With r2SCAN meta-GGA, we obtain for LaZrAu2Ga2 (space group P-6m2) a universal anisotropy index A^U of 0.29.
With r2SCAN meta-GGA, we obtain for the yttrium tin germanide Y5Sn2Ge2 (space group Cmce) a universal anisotropy index A^U of 1.7.
Calculations on Ta2Ru3 (space group I4/mmm) with r2SCAN meta-GGA yield a universal anisotropy index A^U of 0.83.
Calculations on intermetallic TaCuSn2 (space group P4/nmm) with r2SCAN meta-GGA yield a universal anisotropy index A^U of 0.93.
Calculations on intermetallic Ti8FeRh3 (space group P4/mmm) with r2SCAN meta-GGA yield a universal anisotropy index A^U of 0.08.
With r2SCAN meta-GGA, we obtain for V2Mn4GeSi (space group P4/mmm) a universal anisotropy index A^U of 7.0.
With r2SCAN meta-GGA, we obtain for intermetallic Sc3CoRh2 (space group P4/mmm) a universal anisotropy index A^U of 0.13.
With r2SCAN meta-GGA, we obtain for BaAg2BS4 (space group I-42m) a universal anisotropy index A^U of 0.27.
With r2SCAN meta-GGA, we obtain for La2Cu4GaAl3 (space group P-4m2) a universal anisotropy index A^U of 1.1.
Calculations on intermetallic CaAu2In3 (space group Pmc2_1) with r2SCAN meta-GGA yield a universal anisotropy index A^U of 0.68.
With r2SCAN meta-GGA, we obtain for intermetallic ZrFe4In (space group F-43m) a universal anisotropy index A^U of 1.3.
With r2SCAN meta-GGA, we obtain for intermetallic CaY2Mg5 (space group I4/mmm) a universal anisotropy index A^U of 6.1.